Computed values

Formula & System & Functional & Remark & Result \\
\hline
glassy ZrSiO$_4$ & reaction Si-O + H2 → Si-H + H-O of one molecule with one Si-O bond, FS, typical bond of 1.67 Å, Si bonded to 4 O, leaving O to 1 Si and 2 Zr at 126° and 129° to it & r2SCAN+rVV10 & a learned potential made the glass & separation between the Si under attack and the departing O 2.88 angstrom; d(Si–H) between the attacked atom and the attacking atom from the molecule 1.49 angstrom; r(attacking H···transferred H) 1.17 angstrom; distance between the leaving-group oxygen and the transferring hydrogen 1.01 angstrom \\
glassy CaMgSi$_2$O$_6$ & reaction Si-O + HF → Si-F + H-O of one molecule with one Si-O bond, saddle point for a typical Si–O bond (1.67 Å), Si coordinated by 4 O, leaving O coordinated by 2 Si and 1 Ca, angles to the bond 88° and 111° & r2SCAN+rVV10 & a learned potential made the glass; other bonds change too & separation between the Si under attack and the departing O 1.88 angstrom; Si–F_mol distance at the attacked Si 2.05 angstrom; distance of the transferred hydrogen atom from the molecule's fluorine atom 1.66 angstrom; distance between the leaving-group oxygen and the transferring hydrogen 0.99 angstrom \\
glassy Hf$_2$Si$_2$O$_5$N$_2$ & reaction Si-O + HCl → Si-Cl + H-O of one molecule with one Si-O bond, at one 1.7 Å bond picked as typical, with the attacked Si bonded to 3 O and 1 N, and the leaving O to 2 Si and 1 Hf at angles of 121° and 127° to the bond, in the product & r2SCAN+rVV10 & a learned potential made the glass; other bonds change too; the molecule splits at another bond first & separation between the Si under attack and the departing O 3.31 angstrom; Si–Cl_mol distance at the attacked Si 2.16 angstrom; distance of the transferred hydrogen atom from the molecule's chlorine atom 2.79 angstrom; distance between the leaving-group oxygen and the transferring hydrogen 0.99 angstrom \\
glassy Al$_2$SiO$_5$ & reaction Si-O + HCl → Si-Cl + H-O of one molecule with one Si-O bond, at the top of the reaction barrier for one typical 1.61 Å bond, first shell of attacked Si: 4 O, of departing O: 2 Si, starting angle at O 144° & r2SCAN+rVV10 & a learned potential made the glass; other bonds change too & separation between the Si under attack and the departing O 2.44 angstrom; Si–Cl_mol distance at the attacked Si 2.12 angstrom; distance of the transferred hydrogen atom from the molecule's chlorine atom 2.28 angstrom; distance between the leaving-group oxygen and the transferring hydrogen 0.98 angstrom \\
borophosphosilicate glass with a 3:2:14 molar ratio of boron to phosphorus to silicon (model composition Si$_{28}$B$_6$P$_4$O$_{75}$) & reaction Si-O + HCl → Si-Cl + H-O of one molecule with one Si-O bond, one 1.61 Å bond taken as typical, in a 147° Si–O–Si linkage with 4 O on the attacked Si and 2 Si on the leaving-group O, once the product has formed & r2SCAN+rVV10 & the glass is a bond-switching model & separation between the Si under attack and the departing O 3.50 angstrom; Si–Cl_mol distance at the attacked Si 2.01 angstrom; distance of the transferred hydrogen atom from the molecule's chlorine atom 3.22 angstrom; distance between the leaving-group oxygen and the transferring hydrogen 0.96 angstrom \\
glassy MgSiO$_3$ & reaction Si-O + H2 → Si-H + H-O of one molecule with one Si-O bond, FS, typical bond of 1.68 Å, Si bonded to 4 O, leaving O to 2 Si and 1 Mg at 90° and 154° to it & r2SCAN+rVV10 & a learned potential made the glass; other bonds change too & separation between the Si under attack and the departing O 2.64 angstrom; d(Si–H) between the attacked atom and the attacking atom from the molecule 1.47 angstrom; r(attacking H···transferred H) 2.42 angstrom; distance between the leaving-group oxygen and the transferring hydrogen 0.98 angstrom \\
amorphous HfSiO4 & reaction Si-O + HBr → Si-Br + H-O of one molecule with one Si-O bond, at one 1.63 Å bond picked as typical, with the attacked Si bonded to 4 O, and the leaving O to 1 Si and 1 Hf at an angle of 137° to the bond, in the product & r2SCAN+rVV10 & a learned potential made the glass; other bonds change too; the molecule splits at another bond first & separation between the Si under attack and the departing O 4.77 angstrom; Si–Br_mol distance at the attacked Si 2.24 angstrom; distance of the transferred hydrogen atom from the molecule's bromine atom 2.06 angstrom; distance between the leaving-group oxygen and the transferring hydrogen 0.97 angstrom \\
glassy SiO_x at x = 1.75 (Si$_{40}$O$_{70}$ structural model) & reaction Si-O + HBr → Si-Br + H-O of one molecule with one Si-O bond, at one 1.63 Å bond picked as typical, with the attacked Si bonded to 3 O and 1 Si, and the leaving O to 2 Si at an angle of 147° to the bond, in the product & r2SCAN+rVV10 & the glass is a bond-switching model; the attacked bond doesn't fully break & separation between the Si under attack and the departing O 1.82 angstrom; Si–Br_mol distance at the attacked Si 2.48 angstrom; distance of the transferred hydrogen atom from the molecule's bromine atom 3.96 angstrom; distance between the leaving-group oxygen and the transferring hydrogen 1.00 angstrom \\